Computed values

B2S6SnTi (#148), -0.5% biaxial strain in the (0001) plane
functional: TM
volume: 19.7 Å3/atom